## double perovskite WLaMgNaO6 [C2/m, No. 12], strontium on the sodium site (SrNa), 1 in every 4 substituted
MS-PBEl results
remark: doubtful: the moment doesn't fit the electron count, so bands are partly filled on this k-mesh
net spin moment of the cell: 0.788 μB
largest spin moment on one atom: 0.214 μB

## Cu2GaAlSe4 [I-42m], Sn substituting for Al, 1 in 5
PBEsol+D3(BJ) results
remark: doubtful: the moment doesn't fit the electron count, so bands are partly filled on this k-mesh
net spin moment of the cell: 0.627 μB
largest spin moment on one atom: 0.066 μB

## Rb2Sb2SSe3 [P1, No. 1], bromine on the selenium site (BrSe) (site 2 of 3), 1 in every 12 substituted
DFT-LDA results
net spin moment of the cell: 1 μB
largest spin moment on one atom: 0.721 μB

## InRuBa2O6 [Fm-3m, No. 225], mercury on the indium site (HgIn), 1 in every 4 substituted
TM results
remark: not the ground state
net spin moment of the cell: 11 μB
largest spin moment on one atom: 1.925 μB

## TiMgF6 [R-3, No. 148], antimony on the titanium site (SbTi), 1 in every 4 substituted
DFT-LDA results
net spin moment of the cell: 1 μB
largest spin moment on one atom: 0.649 μB

## Bi2NiF8, neutral fluorine-site vacancy (VF) (next to 1 Ni) in a sheet, supercell of 33 atoms
LDA+U results
net spin moment of the cell: 5 μB
largest spin moment on one atom: 1.753 μB

## Bi4MgO8 [P-1, No. 2], fluorine on the oxygen site (FO) (next to 3 Bi), 1 in every 16 substituted
GGA-PBEsol results
remark: doubtful: the moment doesn't fit the electron count, so bands are partly filled on this k-mesh
net spin moment of the cell: 0.555 μB
largest spin moment on one atom: 0.098 μB

## InAgLi2Cl6 [R3, No. 146], mercury on the indium site (HgIn), 1 in every 4 substituted
r²SCAN results
net spin moment of the cell: 1 μB
largest spin moment on one atom: 0.144 μB